Calculated properties

r²SCAN+rVV10 run on H2O5Si2 (space group C2) finished: mean Bader basin volume (H) = 1.4 Å³, mean Bader basin volume (Si) = 2.7 Å³, mean Bader basin volume (O) = 19.1 Å³
r²SCAN+rVV10 shifted to the HSE06 gap run on Se3TeW2 (space group P3m1) finished: refractive index at 589 nm (across c) = 4.96, refractive index at 589 nm (along c) = 3.44
r2SCAN meta-GGA run on WMoPt2 (space group Pmm2) finished: shear modulus = 155 GPa, Young's modulus = 398 GPa, Poisson ratio = 0.29, density = 18.3 g/cm³, hydrostatic bulk modulus = 309 GPa, universal anisotropy index = 0.21
r2SCAN meta-GGA run on Hf2SeS2 (space group Immm) finished: states at the Fermi level per eV per atom of its element (Hf 5d) = 0.74, states at the Fermi level per eV per atom of its element (Se 4p) = 0.18, states at the Fermi level per eV per atom of its element (S 3p) = 0.099